Computed values

Q: What does r²SCAN+rVV10 on rescaled rev-vdW-DF2 geometries give for H in place of one Si atom 0.3 Å below the Si-terminated C49-TiSi2(021) surface (axes a < c < b, H sits at the side of the vacancy, whose formation is included) (remark: the same calculation in rev-vdW-DF2 missed its lab check on pure metals; the real surface would probably be partly covered by its own adatoms)?
A: The substitution energy (H taken from gaseous ½ H2, Si returned to solid Si) is 0.35 eV and the segregation energy (from the like site 5.1 Å deep, negative if this site is favored) is -1.53 eV.

Task: estimate the r²SCAN+rVV10 on rescaled rev-vdW-DF2 geometries result for the NiSi(010) slab with one S atom substituted at the Ni site 5.0 Å below its Ni/Si-terminated surface (b < a < c setting) (remark: the same calculation in rev-vdW-DF2 missed its lab check on pure metals).
Answer: substitution energy (S taken from gaseous H2S minus H2, Ni returned to ferromagnetic solid Ni) 3.55 eV